At the rev-vdW-DF2 level, the reaction AlHCl2* → AlCl2* + H* on Al/Ir-terminated IrAl(110) shows a Al-H distance in the transition state (breaking bond) of 3.07 Å, a magnitude of the transition state's imaginary frequency (rigid slab) of 144 cm-1, a net Bader charge on the adsorbate in the transition state of 0.33 e and a zero-point correction to the forward barrier of -0.07 eV.
According to PBEsol ΔSCF on r2SCAN+rVV10 geometries, a C atom (bonded to 3 H and O) of intact adsorbed SiMe3(OMe) on bare Ru(0001) (coverage 0.99 per nm²) (remark: not checked against measurements) has a core-level C 1s binding-energy shift (relative to C bonded to 3 H and O in gaseous SiMe3(OMe), after adding the adsorbate-free surface's work function) of -0.96 eV.
According to r²SCAN, the phosphorus-chlorine pair (P<sub>Se</sub>–Cl<sub>Se</sub>) in 2H-WSe<sub>2</sub> (2H polytype, at the measured lattice, charge 0, atom: W with 1 P at 2.43 Å, 1 Cl at 2.47 Å and 4 Se at 2.51 to 2.54 Å, 2.4 Å from the defect) has a Bader charge of W (ground state) of 1.08 e and a change in the Bader charge of W (from the perfect crystal) of 0.00 e.
At the RPBE//rev-vdW-DF2 level, the reaction SiCl<sub>3</sub>(a) → SiCl<sub>2</sub>(a) + Cl(a) on PtSi(011), Si termination, b < a < c axis convention shows an activation barrier from the adsorbed reactant of 0.70 eV.
According to HSE06 on r2SCAN geometries, an O atom (bonded to 2 In and 1 Ga; 2.79 Å from the defect) at an O vacancy (charge 0; the missing O was bonded to 1 In, 1 Ga and 1 Zn; nearest metals Ga at 1.7 Å, Zn at 1.8 Å, In at 2.4 Å, Zn at 3.2 Å and In at 3.4 Å) in InGaZnO<sub>4</sub> in the amorphous state (remark: such values missed their lab check; a learned potential made the glass) has a quadrupole coupling C_Q of ¹⁷O of 5.10 MHz.
According to transition-state theory on RPBE//r2SCAN+rVV10, the reaction GeH3* → GeH2* + H* (decomposition of an adsorbed fragment; the group's H moves to a surface Si atom that is three or more bonds from its site, and its Ge atom bonds to a surface Si atom that is two bonds from its site) at the two atoms of one dimer (Si-GeH3 and Si-H) on otherwise clean Si(001)-(2×1) surface (2.36 nm² surface cell) (remark: r2SCAN+rVV10 missed its lab check on barriers; a lower path may exist; its electronic state is in doubt; the path was followed in a higher electronic state) has a log10 of the rate constant of crossing the barrier in s⁻¹ (400 °C) of 6.5, a log10 of the rate constant of crossing the barrier in s⁻¹ (600 °C) of 7.9, a log10 of the rate constant of crossing the barrier in s⁻¹ (800 °C) of 8.9 and a log10 of the rate constant of crossing the barrier in s⁻¹ (1000 °C) of 9.5.
According to HSE06 at r2SCAN's lattice, the nitrogen-gallium pair (N<sub>O</sub>–Ga<sub>Si</sub>) in α-quartz SiO<sub>2</sub> (space group P3<sub>2</sub>21) (charge 0, C1 symmetry, atom: the defect's N, with 1 Si and 1 Ga as neighbours) has a single-atom (Einstein) wavenumber (stiffest axis, with all other atoms held) of 744 cm-1.
At the transition-state theory on rev-vdW-DF2//r2SCAN+rVV10 level, the reaction C5H14NSi* + H2O → SiMe3(NMe2) + OH* at a full inhibitor layer of (dimethylamino)trimethylsilane (bound by SiMe3(NMe2) → SiC5H14N* + ½ H2; 1.8 per nm²) on clean (111) surface of platinum (1.67 nm² surface unit cell, gas-phase pressure of 10 Pa) (remark: r2SCAN+rVV10 missed its lab check on layers' densities and losses; the loss may only thin the layer) shows a log10 of the net rate per site in s⁻¹, ignoring competing reactions (150 °C) of -12.1, a log10 of the net rate per site in s⁻¹, ignoring competing reactions (250 °C) of -9.7, a log10 of the net rate per site in s⁻¹, ignoring competing reactions (350 °C) of -8.0 and a log10 of the net rate per site in s⁻¹, ignoring competing reactions (450 °C) of -6.8.
According to r²SCAN, MoSi2 (space group I4/mmm) (C11b structure, in tension along [111], other stresses relaxed) (remark: not checked against measurements; in r2SCAN an instability sets in before the peak) has an engineering tensile strain at the peak stress of 16.3 %.
According to r²SCAN, an ordered substitutional alloy with In occupying 1/4 of the Ga sites in GaN (space group P6<sub>3</sub>mc) (WZ structure, P3m1 Ga<sub>3</sub>InN<sub>4</sub> cell, charge state q = 0, In substituted on whole (0001) planes, tension ∥ [0001], other σ<sub>ij</sub> = 0) has a strain energy (at 14% tensile strain) of 205.8 meV/atom, a strain energy (at 14.6% tensile strain) of 219.7 meV/atom, a strain energy (at 15% tensile strain) of 229.7 meV/atom, a strain energy (at 15.6% tensile strain) of 244.4 meV/atom, a strain energy (at 16.2% tensile strain) of 258.9 meV/atom and a strain energy (at 17.5% tensile strain) of 285.9 meV/atom.
At the PBEsol on HSE06 geometries level, O on C's site next to interstitial F in 4H-SiC (space group P63mc) (4H polytype, charge 0, spin 1/2, on the quasi-cubic site of C, about Cs symmetry, nucleus: C with 4 Si at 1.84 to 1.89 Å, 1.84 Å from the atom with the most spin, mean of 2 alike) shows an isotropic ¹³C hyperfine coupling a of 20.2 MHz, an axial ¹³C hyperfine coupling b (A∥ = a + 2b) of 0.82 MHz and a net spin on the atom (in its Voronoi cell) of 0.022 electrons.
According to ωB97M-V//r2SCAN+rVV10, the reaction MoOCl3* + H2 → MoHOCl2* + HCl on a-HfO<sub>2</sub> (6.7 OH/nm²) after dissociative adsorption of MoOCl<sub>4</sub> into MoOCl<sub>3</sub>* and Cl* (1.19 nm² supercell) (remark: not checked against measurements; one patch of a glass that a learned potential made; other bonds change too; the precursor's own reaction is doubtful; the reference surface relaxed to a lower form) has a reaction energy (from the separated reactants to the adsorbed products) of 0.51 eV, a reaction energy (from the separated reactants to the separated products) of 0.78 eV and a desorption energy of the gaseous product of 0.27 eV.
According to dielectric-dependent range-separated hybrid r2SCAN, Ti substituting for S in free-standing monolayer 1T-SnS<sub>2</sub> (remark: a further charge may be stable) has a most stable charge with Fermi level in mid gap of 1 e, a highest stable charge of 2 e and a lowest stable charge of -1 e.
At the RPBE//rev-vdW-DF2 level, the elementary step *RuCl4 + *SiCl3 → *RuCl3 + *SiCl4 on the Ru–Si-terminated RuSi(110) surface (CsCl structure) (remark: the barrier may be too low, as DFT didn't follow the whole path; only an estimate, as no saddle converged) shows an activation barrier from the separately adsorbed reactants of 1.62 eV.
According to PBEsol ΔSCF on HSE06 geometries, a Si atom (bonded to 3 Si at 2.33 to 2.37 Å; 2.3 Å from the defect's centre; 2.6 Å into the Si0.75Ge0.25 from the interface) at a Si vacancy (charge -2; 4.5 Å into the Si0.75Ge0.25 from the interface) in a stack of SiO<sub>2</sub>/Si<sub>0.75</sub>Ge<sub>0.25</sub>(110) system with the in-plane lattice parameter fixed to that of Si (remark: atoms' shifts narrowly missed their lab check; one small model of the interface; the frozen core made Si's shifts 12% too large in test molecules) has a core-level Si 2p binding-energy shift (relative to the same atom without the defect) of -1.40 eV, an initial-state part of the Si 2p shift (relative to the same atom without the defect) of -1.31 eV and a final-state (screening) part of the Si 2p shift (relative to the same atom without the defect) of -0.09 eV.